Simulation summary

DFT-r2SCAN gives Ag2F7Ir [C2/c, no. 15] a computed least direct gap of 1.22 eV and a computed band gap with spin-orbit coupling of 1.19 eV. DFT-HSE06 predicts that Ba2Cu2F12Ni [P-1, no. 2] has a computed least direct gap of 1.54 eV. DFT-HSE06 predicts that Na3Ce2TiS6 [C2/m] has a computed least direct gap of 2.26 eV. DFT-HSE06 gives silver pyrotungstate [P-1, no. 2] a computed least direct gap of 2.94 eV, a computed band gap with spin-orbit coupling of 2.83 eV and a computed least direct gap with spin-orbit coupling of 2.91 eV. DFT-HSE06 predicts that CuZnP2O7 [C2] has a computed least direct gap of 4.06 eV. DFT-HSE06 gives O9W2Y2 [Pbcn, no. 60] a computed least direct gap of 3.88 eV, a computed band gap with spin-orbit coupling of 3.71 eV and a computed least direct gap with spin-orbit coupling of 3.85 eV. DFT-HSE06 predicts that F6HRuTl [P1, no. 1] has a computed least direct gap of 2.69 eV. DFT-HSE06 gives Bi2Br8Mn [C2/m, no. 12] a computed least direct gap of 3.11 eV and a computed band gap with spin-orbit coupling of 2.21 eV. DFT-HSE06 gives GaH2Na3O9P2 [C2/m, no. 12] a computed least direct gap of 6.11 eV and a computed band gap with spin-orbit coupling of 6.09 eV. DFT-HSE06 gives F8MnNa2Ti [Cmmm, no. 65] a computed least direct gap of 2.88 eV. DFT-HSE06 predicts that K2Bi(CO3)(PO4) [P21/m] has a computed least direct gap of 5.36 eV, a computed band gap with spin-orbit coupling of 4.48 eV and a computed least direct gap with spin-orbit coupling of 4.54 eV. DFT-HSE06 predicts that Ca2O8Se3 [P-1, no. 2] has a computed least direct gap of 4.98 eV and a computed band gap with spin-orbit coupling of 4.92 eV.